Relaxed structures from a DFT study of interstitial H at the Ga core of the perfect 60° dislocation in GaAs (F-43m)

They can include metastable forms and reference structures, such as a clean host or a free molecule. Learned potentials proposed many of the starting structures, and made any amorphous part.

The defect in the perfect supercell (As288Ga288H, charge +1), relaxed in r2SCAN:
577
Lattice="20.8284 -19.6372 0 20.8284 19.6372 0 0 0 16.0337" pbc="T T T"
As 13.882 -7.362 -0.001
Ga 16.197 -6.544 -0.002
As 9.254 -4.09 -0.001
As 16.196 -4.091 -0.002
As 37.023 -4.129 0.003
Ga 4.628 -3.272 -0.001
Ga 11.568 -3.273 -0.002
As 4.63 -0.818 -0.002
As 11.569 -0.819 -0.002
As 39.375 -0.803 0.002
Ga 6.944 0 -0.002
Ga 18.51 6.541 -0.002
As 25.451 9.002 -0.001
Ga 20.824 9.816 -0.001
As 20.825 12.272 0
As 27.767 12.275 -0.001
Ga 23.14 13.091 0
As 23.14 15.546 0
Ga 18.507 16.367 0.012
H 36.686 -1.395 0.602
As 35.961 -0.886 1.836
Ga 19.694 -16.346 2.002
As 19.676 -13.897 2.002
As 26.612 -13.91 2.003
Ga 15.041 -13.084 2
Ga 21.992 -13.084 2.002
As 15.039 -10.633 2.003
As 21.985 -10.632 2.002
As 28.922 -10.641 2.002
Ga 10.407 -9.814 2.002
Ga 17.355 -9.815 2.002
Ga 24.3 -9.816 2.002
As 10.41 -7.362 2.003
As 17.354 -7.362 2.003
As 24.297 -7.362 2.003
As 31.231 -7.375 2.002
Ga 33.546 -6.577 2.002
Ga 12.724 -6.544 2.003
Ga 19.668 -6.545 2.002
Ga 26.61 -6.547 2.002
As 5.783 -4.09 2.003
As 12.725 -4.091 2.003
As 19.667 -4.091 2.003
As 26.608 -4.091 2.003
As 33.523 -4.117 2.003
Ga 35.849 -3.397 2.034
Ga 8.098 -3.272 2.003
Ga 15.039 -3.273 2.003
Ga 21.981 -3.273 2.002
Ga 28.919 -3.276 2
As 1.164 -0.817 2.002
As 8.099 -0.819 2.003
As 15.04 -0.819 2.003
As 21.98 -0.819 2.002
As 28.913 -0.819 2.002
Ga 3.479 0.002 2.004
Ga 10.413 -0.001 2.003
Ga 17.353 -0.001 2.002
Ga 24.291 0.002 2.001
Ga 31.211 0.024 1.977
Ga 38.292 0.059 2.032
As 3.473 2.456 2.003
As 10.412 2.453 2.003
As 17.353 2.453 2.002
As 24.292 2.456 2.002
As 31.22 2.468 1.999
As 38.196 2.492 2.003
Ga 5.788 3.273 2.003
Ga 12.726 3.269 2.002
Ga 19.666 3.271 2.002
Ga 26.603 3.278 2
Ga 33.521 3.293 1.976
As 12.725 5.724 2.003
As 19.667 5.725 2.003
As 26.606 5.731 2.002
As 33.551 5.74 2.002
Ga 8.098 6.542 2.003
Ga 15.039 6.539 2.003
Ga 21.98 6.545 2.003
Ga 28.918 6.552 2
As 15.039 8.994 2.003
As 21.981 9 2.003
As 28.922 9.004 2.002
Ga 10.408 9.806 2.002
Ga 17.355 9.807 2.004
Ga 24.294 9.819 2.003
As 17.356 12.263 2.002
As 24.296 12.274 2.004
Ga 19.669 13.085 2.005
Ga 26.61 13.093 2.003
As 19.673 15.543 2.006
Ga 21.989 16.365 2.005
As 20.834 -17.177 4.009
Ga 23.151 -16.36 4.008
As 16.198 -13.898 4.008
As 23.143 -13.906 4.007
Ga 18.519 -13.084 4.008
Ga 25.459 -13.09 4.007
As 11.566 -10.631 4.006
As 18.512 -10.633 4.007
As 25.455 -10.636 4.007
Ga 13.881 -9.815 4.007
Ga 20.828 -9.816 4.007
Ga 27.768 -9.822 4.007
As 13.882 -7.362 4.007
As 20.825 -7.362 4.007
As 27.765 -7.366 4.007
Ga 30.079 -6.555 4.008
Ga 9.252 -6.544 4.007
Ga 16.197 -6.544 4.007
Ga 23.139 -6.545 4.007
As 9.253 -4.09 4.007
As 16.196 -4.091 4.007
As 23.138 -4.091 4.007
As 30.072 -4.096 4.008
As 37.04 -4.116 4.033
Ga 4.628 -3.272 4.008
Ga 11.568 -3.273 4.007
Ga 18.51 -3.273 4.007
Ga 25.45 -3.273 4.007
Ga 32.391 -3.313 4.02
As 4.63 -0.818 4.009
As 11.569 -0.819 4.007
As 18.51 -0.819 4.006
As 25.448 -0.818 4.006
As 32.35 -0.842 3.991
As 39.367 -0.823 4.033
Ga 0.026 0.007 4.013
Ga 6.945 0 4.008
Ga 13.883 -0.002 4.007
Ga 20.823 0 4.006
Ga 27.756 0.006 4.004
As 6.942 2.454 4.007
As 13.883 2.452 4.007
As 20.823 2.454 4.007
As 27.759 2.458 4.006
As 34.718 2.509 3.99
Ga 9.256 3.271 4.007
Ga 16.196 3.269 4.007
Ga 23.135 3.274 4.006
Ga 30.066 3.285 4.009
Ga 37.061 3.292 4.02
As 9.254 5.725 4.007
As 16.196 5.724 4.007
As 23.137 5.728 4.007
As 30.076 5.735 4.006
Ga 11.569 6.54 4.007
Ga 18.51 6.54 4.007
Ga 25.449 6.549 4.007
Ga 32.387 6.556 4.004
As 11.567 8.995 4.007
As 18.512 8.995 4.009
As 25.451 9.002 4.007
Ga 13.882 9.805 4.008
Ga 20.824 9.815 4.008
Ga 27.764 9.822 4.007
As 13.881 12.263 4.009
As 20.826 12.271 4.01
As 27.767 12.275 4.008
Ga 16.2 13.061 4.013
Ga 23.14 13.091 4.008
As 23.142 15.546 4.01
Ga 18.525 16.354 4.011
Ga 34.52 0.137 4.334
Ga 19.686 -16.354 6.015
As 19.672 -13.903 6.013
As 26.613 -13.91 6.012
Ga 15.043 -13.082 6.016
Ga 21.989 -13.087 6.012
As 15.039 -10.631 6.012
As 21.984 -10.634 6.011
As 28.924 -10.639 6.011
Ga 10.407 -9.814 6.011
Ga 17.355 -9.815 6.012
Ga 24.299 -9.818 6.011
As 10.41 -7.361 6.011
As 17.354 -7.362 6.011
As 24.296 -7.364 6.011
As 31.235 -7.37 6.013
Ga 33.55 -6.566 6.015
Ga 12.724 -6.544 6.011
Ga 19.668 -6.545 6.011
Ga 26.609 -6.548 6.012
As 5.783 -4.09 6.013
As 12.725 -4.091 6.011
As 19.667 -4.091 6.011
As 26.606 -4.093 6.011
As 33.545 -4.106 6.025
Ga 8.097 -3.272 6.012
Ga 15.039 -3.273 6.011
Ga 21.981 -3.273 6.011
Ga 28.918 -3.279 6.015
Ga 35.857 -3.314 6.022
As 1.165 -0.819 6.018
As 8.099 -0.819 6.012
As 15.04 -0.819 6.011
As 21.98 -0.819 6.01
As 28.91 -0.822 6.009
As 35.903 -0.843 6.037
Ga 3.48 0.002 6.014
Ga 10.413 -0.001 6.011
Ga 17.353 -0.001 6.011
Ga 24.291 0.002 6.01
Ga 31.212 0.009 6.032
Ga 38.217 0.024 6.022
As 3.473 2.456 6.013
As 10.412 2.453 6.011
As 17.353 2.453 6.011
As 24.292 2.456 6.011
As 31.232 2.46 6.009
As 38.193 2.468 6.025
Ga 5.788 3.273 6.012
Ga 12.726 3.269 6.011
Ga 19.666 3.271 6.011
Ga 26.602 3.278 6.011
Ga 33.536 3.297 6.033
As 12.725 5.724 6.012
As 19.667 5.725 6.012
As 26.606 5.731 6.011
As 33.552 5.744 6.009
Ga 8.099 6.543 6.011
Ga 15.039 6.539 6.012
Ga 21.979 6.546 6.012
Ga 28.918 6.552 6.012
As 15.04 8.995 6.013
As 21.981 9 6.013
As 28.922 9.004 6.011
Ga 10.41 9.811 6.012
Ga 17.355 9.807 6.014
Ga 24.294 9.82 6.012
As 17.358 12.262 6.018
As 24.296 12.274 6.013
Ga 19.671 13.086 6.014
Ga 26.61 13.093 6.012
As 19.672 15.543 6.018
Ga 21.989 16.363 6.014
As 20.831 -17.18 8.02
Ga 23.147 -16.361 8.017
As 16.198 -13.902 8.018
As 23.142 -13.908 8.016
Ga 18.515 -13.086 8.018
Ga 25.457 -13.091 8.016
As 11.566 -10.632 8.014
As 18.512 -10.633 8.016
As 25.454 -10.637 8.016
Ga 13.881 -9.814 8.016
Ga 20.827 -9.816 8.016
Ga 27.768 -9.821 8.016
As 13.882 -7.362 8.015
As 20.825 -7.363 8.015
As 27.766 -7.366 8.016
Ga 30.079 -6.552 8.018
Ga 9.252 -6.543 8.015
Ga 16.197 -6.544 8.015
Ga 23.139 -6.546 8.015
As 9.254 -4.09 8.016
As 16.196 -4.091 8.015
As 23.137 -4.091 8.015
As 30.076 -4.095 8.018
As 37.027 -4.096 8.027
Ga 4.627 -3.272 8.017
Ga 11.568 -3.273 8.015
Ga 18.51 -3.273 8.015
Ga 25.449 -3.273 8.016
Ga 32.387 -3.279 8.026
As 4.629 -0.818 8.019
As 11.57 -0.819 8.015
As 18.51 -0.819 8.015
As 25.449 -0.818 8.014
As 32.391 -0.822 8.016
As 39.345 -0.819 8.027
Ga 0.006 0.004 8.018
Ga 6.944 0 8.017
Ga 13.884 -0.002 8.015
Ga 20.823 -0.001 8.014
Ga 27.758 0.004 8.018
Ga 34.698 0.009 8.036
As 6.942 2.454 8.016
As 13.883 2.453 8.015
As 20.823 2.453 8.015
As 27.762 2.457 8.014
As 34.712 2.461 8.016
Ga 9.257 3.271 8.016
Ga 16.197 3.27 8.015
Ga 23.135 3.274 8.015
Ga 30.072 3.28 8.019
Ga 37.028 3.285 8.026
As 9.255 5.726 8.016
As 16.197 5.724 8.016
As 23.137 5.729 8.016
As 30.078 5.732 8.014
Ga 11.569 6.541 8.016
Ga 18.51 6.541 8.017
Ga 25.449 6.549 8.015
Ga 32.389 6.554 8.018
As 11.568 8.997 8.016
As 18.511 8.996 8.019
As 25.451 9.002 8.016
Ga 13.882 9.81 8.017
Ga 20.824 9.817 8.017
Ga 27.764 9.822 8.015
As 13.882 12.267 8.02
As 20.825 12.273 8.02
As 27.767 12.275 8.016
Ga 16.196 13.082 8.018
Ga 23.14 13.091 8.018
As 23.14 15.546 8.02
Ga 18.514 16.362 8.02
Ga 19.673 -16.358 10.022
As 19.671 -13.906 10.021
As 26.612 -13.91 10.02
Ga 15.038 -13.083 10.021
Ga 21.986 -13.089 10.02
As 15.039 -10.632 10.02
As 21.983 -10.635 10.02
As 28.925 -10.639 10.02
Ga 10.407 -9.813 10.018
Ga 17.355 -9.815 10.02
Ga 24.298 -9.818 10.02
As 10.41 -7.361 10.019
As 17.354 -7.362 10.02
As 24.296 -7.364 10.02
As 31.237 -7.368 10.021
Ga 33.55 -6.553 10.022
Ga 12.724 -6.544 10.02
Ga 19.668 -6.545 10.019
Ga 26.609 -6.547 10.02
As 5.782 -4.091 10.021
As 12.725 -4.091 10.02
As 19.667 -4.091 10.019
As 26.607 -4.092 10.02
As 33.551 -4.095 10.024
Ga 8.097 -3.273 10.02
Ga 15.039 -3.273 10.019
Ga 21.98 -3.273 10.019
Ga 28.918 -3.274 10.021
Ga 35.863 -3.28 10.028
As 1.155 -0.817 10.023
As 8.101 -0.819 10.019
As 15.04 -0.819 10.019
As 21.98 -0.819 10.018
As 28.918 -0.819 10.017
As 35.875 -0.823 10.012
Ga 3.472 0.002 10.021
Ga 10.415 -0.001 10.019
Ga 17.353 -0.002 10.019
Ga 24.291 0.001 10.018
Ga 31.227 0.005 10.02
Ga 38.188 0.007 10.028
As 3.471 2.455 10.021
As 10.413 2.453 10.02
As 17.353 2.452 10.019
As 24.293 2.456 10.018
As 31.235 2.458 10.017
As 38.185 2.459 10.024
Ga 5.787 3.273 10.02
Ga 12.727 3.27 10.02
Ga 19.667 3.27 10.019
Ga 26.604 3.277 10.018
Ga 33.545 3.284 10.02
As 12.726 5.725 10.02
As 19.668 5.724 10.019
As 26.607 5.73 10.018
As 33.552 5.735 10.018
Ga 8.098 6.544 10.02
Ga 15.04 6.541 10.02
Ga 21.98 6.546 10.02
Ga 28.919 6.551 10.019
As 15.04 8.997 10.021
As 21.981 9.001 10.021
As 28.923 9.004 10.019
Ga 10.41 9.813 10.02
Ga 17.352 9.815 10.021
Ga 24.295 9.819 10.02
As 17.353 12.272 10.023
As 24.296 12.274 10.021
Ga 19.667 13.091 10.023
Ga 26.61 13.093 10.02
As 19.667 15.547 10.026
Ga 21.983 16.365 10.023
Ga 20.827 -19.633 12.027
As 20.828 -17.18 12.025
Ga 23.145 -16.362 12.025
As 16.197 -13.904 12.024
As 23.142 -13.908 12.024
Ga 18.513 -13.086 12.024
Ga 25.457 -13.091 12.024
As 11.566 -10.63 12.022
As 18.512 -10.634 12.024
As 25.454 -10.637 12.024
Ga 13.881 -9.813 12.023
Ga 20.827 -9.816 12.024
Ga 27.768 -9.821 12.024
As 13.882 -7.361 12.024
As 20.825 -7.363 12.024
As 27.766 -7.366 12.024
Ga 9.253 -6.544 12.024
Ga 16.197 -6.544 12.024
Ga 23.139 -6.546 12.023
Ga 30.079 -6.55 12.024
As 9.254 -4.091 12.024
As 16.196 -4.091 12.024
As 23.137 -4.092 12.023
As 30.077 -4.093 12.023
As 37.022 -4.089 12.036
Ga 4.626 -3.272 12.025
Ga 11.568 -3.273 12.024
Ga 18.51 -3.273 12.024
Ga 25.449 -3.273 12.023
Ga 32.388 -3.274 12.024
As 4.632 -0.818 12.021
As 11.569 -0.819 12.024
As 18.51 -0.819 12.023
As 25.447 -0.818 12.021
As 32.391 -0.818 12.017
As 39.336 -0.816 12.036
Ga 6.946 0 12.023
Ga 13.883 -0.002 12.024
Ga 20.823 -0.001 12.023
Ga 27.756 0.003 12.019
Ga 34.701 0.007 11.997
As 6.943 2.454 12.024
As 13.883 2.452 12.024
As 20.823 2.453 12.023
As 27.762 2.457 12.021
As 34.709 2.46 12.017
Ga 9.257 3.271 12.024
Ga 16.197 3.269 12.024
Ga 23.135 3.274 12.023
Ga 30.072 3.281 12.019
Ga 37.023 3.282 12.024
As 9.255 5.726 12.024
As 16.197 5.724 12.024
As 23.137 5.728 12.024
As 30.078 5.733 12.021
Ga 11.569 6.542 12.024
Ga 18.511 6.54 12.022
Ga 25.449 6.548 12.023
Ga 32.389 6.556 12.019
As 11.568 8.997 12.024
As 18.512 8.994 12.021
As 25.452 9.002 12.024
Ga 13.882 9.813 12.024
Ga 20.824 9.818 12.025
Ga 27.765 9.822 12.023
As 13.881 12.27 12.025
As 20.824 12.275 12.027
As 27.767 12.275 12.024
Ga 16.194 13.089 12.027
Ga 23.139 13.091 12.025
As 23.138 15.546 12.027
Ga 18.509 16.366 12.03
Ga 19.675 -16.357 14.029
As 19.671 -13.905 14.028
As 26.613 -13.909 14.028
Ga 15.039 -13.083 14.025
Ga 21.987 -13.088 14.028
As 15.039 -10.631 14.028
As 21.983 -10.635 14.028
As 28.925 -10.639 14.028
Ga 10.408 -9.814 14.027
Ga 17.355 -9.814 14.027
Ga 24.298 -9.818 14.028
As 10.41 -7.362 14.028
As 17.354 -7.362 14.028
As 24.295 -7.364 14.028
As 31.237 -7.368 14.028
Ga 33.55 -6.555 14.028
Ga 12.725 -6.544 14.028
Ga 19.668 -6.544 14.028
Ga 26.608 -6.548 14.027
As 5.782 -4.091 14.029
As 12.725 -4.091 14.028
As 19.667 -4.091 14.028
As 26.606 -4.092 14.027
As 33.548 -4.096 14.026
Ga 8.097 -3.273 14.028
Ga 15.039 -3.273 14.028
Ga 21.981 -3.273 14.028
Ga 28.917 -3.275 14.025
Ga 35.857 -3.272 14.04
As 1.17 -0.819 14.019
As 8.099 -0.819 14.028
As 15.04 -0.819 14.028
As 21.98 -0.819 14.027
As 28.912 -0.819 14.022
As 35.849 -0.804 14.002
Ga 3.482 0.002 14.025
Ga 10.413 -0.001 14.028
Ga 17.354 -0.001 14.028
Ga 24.292 0.001 14.026
Ga 31.216 0.008 14.008
Ga 38.178 0.01 14.04
As 3.473 2.456 14.027
As 10.412 2.453 14.028
As 17.353 2.453 14.028
As 24.292 2.455 14.027
As 31.232 2.461 14.022
As 38.185 2.461 14.026
Ga 5.788 3.274 14.028
Ga 12.726 3.269 14.028
Ga 19.666 3.271 14.028
Ga 26.603 3.277 14.024
Ga 33.539 3.292 14.008
As 12.725 5.724 14.028
As 19.667 5.725 14.028
As 26.607 5.73 14.027
As 33.55 5.741 14.022
Ga 8.099 6.544 14.028
Ga 15.039 6.539 14.028
Ga 21.98 6.546 14.028
Ga 28.919 6.552 14.025
As 15.039 8.995 14.027
As 21.981 9 14.029
As 28.922 9.004 14.027
Ga 10.41 9.813 14.028
Ga 17.355 9.805 14.025
Ga 24.294 9.82 14.028
As 17.359 12.258 14.019
As 24.296 12.274 14.029
Ga 19.668 13.091 14.031
Ga 26.61 13.093 14.028
As 19.662 15.55 14.037
Ga 21.982 16.364 14.031
As 20.835 -17.178 16.03
Ga 23.15 -16.359 16.031
As 16.198 -13.9 16.03
As 23.144 -13.906 16.032
Ga 18.516 -13.084 16.03
Ga 25.459 -13.09 16.032
As 11.566 -10.632 16.031
As 18.512 -10.632 16.032
As 25.455 -10.636 16.032
Ga 13.881 -9.815 16.031
Ga 20.828 -9.815 16.032
Ga 27.768 -9.821 16.032
As 20.825 -7.362 16.032
As 27.765 -7.366 16.032
Ga 30.078 -6.553 16.03
Ga 9.252 -6.544 16.032
Ga 23.139 -6.545 16.032
As 23.138 -4.091 16.032
As 30.074 -4.095 16.03
Ga 18.51 -3.273 16.032
Ga 25.45 -3.273 16.031
Ga 32.385 -3.283 16.022
As 18.51 -0.819 16.032
As 25.449 -0.818 16.031
As 32.359 -0.824 16.02
Ga 0.031 0.005 16.021
Ga 13.883 -0.002 16.032
Ga 20.823 -0.001 16.031
Ga 27.758 0.004 16.027
Ga 34.629 0.059 15.953
As 6.942 2.454 16.032
As 13.883 2.452 16.032
As 20.823 2.453 16.032
As 27.76 2.457 16.029
As 34.704 2.492 16.02
Ga 9.256 3.27 16.032
Ga 16.196 3.269 16.032
Ga 23.135 3.274 16.031
Ga 30.067 3.284 16.02
Ga 37.032 3.288 16.022
As 9.254 5.725 16.032
As 16.197 5.724 16.032
As 23.137 5.728 16.032
As 30.077 5.735 16.03
Ga 11.568 6.539 16.032
Ga 25.449 6.548 16.031
Ga 32.39 6.554 16.027
As 11.566 8.994 16.032
As 18.511 8.995 16.032
Ga 13.88 9.806 16.031
Ga 27.765 9.822 16.032
As 13.882 12.262 16.03
Ga 16.203 13.058 16.021
